First-principles data

compound, space group, system, theory, remark, result
wurtzite InAs, P63mc, -4.5% biaxial strain in the (0001) plane, PET-OMAD-S (machine-learned potential), -, "energy relative to the unstrained cell 42.79 meV/atom; mean in-plane stress, positive in tension -5.691 GPa"
Ta3In, "P4/mmm, #123", "+2.4% biaxial strain in the (100) plane, other dimensions held", PET-MAD-S 1.6 (machine-learned potential), -, "energy relative to the unstrained cell 20.40 meV/atom; mean in-plane stress, positive in tension 6.831 GPa"
BN, "F-43m, #216", +3.6% uniaxial strain along [001], AM05, -, "energy relative to the unstrained cell 16.79 meV/atom; uniaxial stress, positive in tension 26.11 GPa"
Rh2O3(II)-type Ga2O3, -, +2% uniaxial strain along [001], DFT-PBEsol, -, "energy relative to the unstrained cell 3.124 meV/atom; uniaxial stress, positive in tension 5.203 GPa"
Pt2SSe, P-4m2, -3% uniaxial strain along [110], DFT-r2SCAN, -, "energy relative to the unstrained cell 1.929 meV/atom; uniaxial stress, positive in tension -0.988 GPa"
Li2HgSnSeTe3, "Cm, #8", +2.4% uniaxial strain along [010], DFT-PBEsol, -, "energy relative to the unstrained cell 1.991 meV/atom; uniaxial stress, positive in tension 0.875 GPa"
α-PbO2-type GeO2, Pbcn, "+1.5% biaxial strain in the (001) plane, other dimensions held", DFT-PBEsol, -, "energy relative to the unstrained cell 6.724 meV/atom; mean in-plane stress, positive in tension 7.472 GPa"
PbO, "Pnma, #62", -3% biaxial strain in the (100) plane, DFT (LDA), doubtful, "energy relative to the unstrained cell 17.60 meV/atom; mean in-plane stress, positive in tension -5.553 GPa"
AlNbO4, "Cmmm, #65", -1.5% uniaxial strain along [100], SCAN, -, "energy relative to the unstrained cell 4.856 meV/atom; uniaxial stress, positive in tension -9.579 GPa"
antiperovskite Sr3SnO, Pm-3m, -0.8% uniaxial strain along [001], AM05, -, "energy relative to the unstrained cell 0.472 meV/atom; uniaxial stress, positive in tension -0.681 GPa"
RbBrF6, "R-3m, #166", "+3% biaxial strain in the (10-10) plane, other dimensions held", WC, -, "energy relative to the unstrained cell 2.881 meV/atom; mean in-plane stress, positive in tension 0.841 GPa"
In2PbBr2I2, C2/m, "+2.4% biaxial strain in the (100) plane, other dimensions held", CHGNet 0.3.0 (machine-learned potential), -, "energy relative to the unstrained cell 2.951 meV/atom; mean in-plane stress, positive in tension 0.486 GPa"
CdMgSSe, R3m, +1.5% biaxial strain in the (0001) plane, DFT-PBEsol, -, "energy relative to the unstrained cell 3.207 meV/atom; mean in-plane stress, positive in tension 1.343 GPa"
ZnSiAs2, "R3m, #160", +1% biaxial strain in the (11-20) plane, HSE12, -, "energy relative to the unstrained cell 1.838 meV/atom; mean in-plane stress, positive in tension 1.335 GPa"
antifluorite K2S, -, +1% uniaxial strain along [111], DFT-PBEsol, -, "energy relative to the unstrained cell 0.215 meV/atom; uniaxial stress, positive in tension 0.231 GPa"
ordered In0.5Ga0.25Al0.25P0.75Sb0.25, "Cm, #8", "+2% biaxial strain in the (001) plane, other dimensions held", DFT-PBEsol, -, "energy relative to the unstrained cell 8.718 meV/atom; mean in-plane stress, positive in tension 2.704 GPa"
ordered W0.75Mo0.25Se2, "P-6m2, #187", -1.2% biaxial strain in the (0001) plane, rVV10, -, "energy relative to the unstrained cell 4.015 meV/atom; mean in-plane stress, positive in tension -2.557 GPa"
HfO2, "P42/nmc, #137", +3.6% shear strain between [001] and [110], DFT-r2SCAN, -, energy relative to the unstrained cell 0.824 meV/atom; shear stress 0.671 GPa
ordered Ge0.5Si0.5C, "P-4m2, #115", -1.2% biaxial strain in the (001) plane, PET-OMAD-S (machine-learned potential), -, "energy relative to the unstrained cell 3.851 meV/atom; mean in-plane stress, positive in tension -4.715 GPa"
KLiO, "Cmce, #64", +0.75% shear strain between [100] and [010], DFT-r2SCAN, -, energy relative to the unstrained cell 0.009 meV/atom; shear stress 0.040 GPa
chalcopyrite ZnGeP2, -, +1% biaxial strain in the (110) plane, DFT-PBEsol, -, "energy relative to the unstrained cell 2.190 meV/atom; mean in-plane stress, positive in tension 1.761 GPa"
AlBN2, P-4m2, -1.5% uniaxial strain along [100], DFT-r2SCAN, -, "energy relative to the unstrained cell 3.378 meV/atom; uniaxial stress, positive in tension -8.656 GPa"
Ba2ScO3, Immm, -0.75% uniaxial strain along [001], MACE-MPA-0 (machine-learned potential), -, "energy relative to the unstrained cell 0.332 meV/atom; uniaxial stress, positive in tension -0.732 GPa"
ordered Si0.5Ge0.5, "P-3m1, #164", -1.5% biaxial strain in the (0001) plane, Tersoff (force field), -, "energy relative to the unstrained cell 6.124 meV/atom; mean in-plane stress, positive in tension -3.135 GPa"
BiSeBr, P21/m, +1.12% shear strain between [010] and [100], r2SCAN+D3(BJ), -, energy relative to the unstrained cell 0.087 meV/atom; shear stress 0.077 GPa
chalcopyrite AgAlTe2, -, "+1.6% uniaxial strain along [110], other dimensions held", DFT-r2SCAN, -, "energy relative to the unstrained cell 1.798 meV/atom; uniaxial stress, positive in tension 1.155 GPa"
wurtzite BP, P63mc, -1% biaxial strain in the (0001) plane, DFT-PBEsol, -, "energy relative to the unstrained cell 3.523 meV/atom; mean in-plane stress, positive in tension -4.923 GPa"
ZnSnP2, "P-4m2, #115", +0.8% biaxial strain in the (001) plane, SCAN, -, "energy relative to the unstrained cell 0.955 meV/atom; mean in-plane stress, positive in tension 0.908 GPa"
Cs2ZrBr5I, I4mm, -1.6% biaxial strain in the (100) plane, rev-vdW-DF2, -, "energy relative to the unstrained cell 1.711 meV/atom; mean in-plane stress, positive in tension -0.470 GPa"
ordered In0.25Al0.75Sb0.25As0.75, "P3m1, #156", -1.5% biaxial strain in the (10-10) plane, DFT-r2SCAN, -, "energy relative to the unstrained cell 4.981 meV/atom; mean in-plane stress, positive in tension -2.090 GPa"
BaBi2O4, C2/m, +2.4% biaxial strain in the (100) plane, PET-OMAD-S+D3(BJ) (machine-learned potential), -, "energy relative to the unstrained cell 5.398 meV/atom; mean in-plane stress, positive in tension 1.943 GPa"
CdSnZn2Te4, "I-4, #82", +1.5% uniaxial strain along [001], vdW-DF2, -, "energy relative to the unstrained cell 0.522 meV/atom; uniaxial stress, positive in tension 0.234 GPa"